Computed values

We ran GW (G0W0@r2SCAN) on the (100) surface of monoclinic IrAsTe in No. 14 (film 12.4 angstroms in thickness) and found that its calculated band gap is 1.01 eV.

We ran r²SCAN on the (001) surface of Ba2Sr2Ca3 in P-1 (17.4 Å film) and found that its work function is 2.67 eV.

When a neutral Se monovacancy (V$_{\mathrm{Se}}$) (site 4 of 6) in triclinic Cd$_5$ZnSe$_6$ in No. 1 (24-atom supercell, referenced to the pure elements) is calculated with r²SCAN, the defect formation energy is 3.13 eV.

We ran PBEsol on Cd at the Li position (Cd$_{\mathrm{Li}}$) in trigonal Li$_2$CuAs in No. 164 (substituted fraction x = 1/36) and found that its density of states within about 0.4 eV of the Fermi level is 0.087 states/eV per atom.